First-principles data

formula & symmetry & case & method & remark & surface energy [J/m²] \\
\hline
Ga3AsSe3 & Cm & (0 0 1)-oriented surface & r2SCAN+rVV10 & - & 0.64 \\
half-Heusler titanium nickel tin & - & (1 0 0)-oriented surface, no spin & DFT-r2SCAN & - & 2.04 \\
skutterudite Co2Ge3S3 & R-3 & (10-11)-oriented surface, no spin & DFT-r2SCAN & may be polar & 1.04 \\
Zr2Mo2C3 & C2/m & (3 1 -1)-oriented surface & DFT-r2SCAN & - & 1.89 \\
Be2PN3 & Cmc21 & (1 0 0)-oriented surface & DFT-r2SCAN & - & 1.66 \\
Rb4Nb4SbO6(B2O5)3(BO3) & P1 & (1 0 0)-oriented surface & DFT-r2SCAN & - & 0.30 \\
La3AsS3 & R3c & (11-23) surface & DFT-r2SCAN & - & 0.87 \\
Ba2BiRuO6 & P63/mmc & (11-20)-oriented surface & DFT-r2SCAN & perhaps lowered by a distortion & 0.62 \\